compound	space group	system	method	remark	result
C	Fd-3m	Co on C's site at the 90° Shockley partial, Burgers vector 1/6⟨112⟩, line along ⟨110⟩, glide plane (111), core structure: glide set, with the double-period reconstruction, one defect per 10.1 Å of line	DFT-r2SCAN	-	distance between Co and its closest neighboring atom at the core, charge 0 1.77 Å; Löwdin atomic charge of Co at the dislocation core (defect charge state 0) 0.89 e; Hirshfeld magnetic moment of Co at the dislocation core in charge state 0 0.58 Bohr magnetons; distance r from the core center, most stable site, charge state 0 2.3 Å; excess Voronoi volume, in the undecorated dislocation core, of the lowest-energy site for defect charge 0 11.8 %
germanium	Fd-3m	Ge-site Co at a perfect (undissociated) screw dislocation, Burgers vector 1/2⟨110⟩, line along ⟨110⟩, core structure: glide set, reconstructed with a double period, one defect per 16.1 Å of line	DFT-r2SCAN	-	nearest-neighbour distance of Co in the bulk, charge state -2 2.32 Å; q_Löwdin(Co), bulk, defect charge -2 0.74 e; m_Hirshfeld(Co) in the bulk, q = -2 1.98 Bohr magnetons
interstitial Co atom in amorphous hydrogenated silicon carbonitride, a-SiCN:H, containing 21 at.% H	-	charge -1, mean over cells' lowest sites	DFT-r2SCAN	this method missed its lab check; the glass is a bond-switching model; the guest binds to a flaw of the glass in some cells	shortest interatomic distance from Co 1.69 Å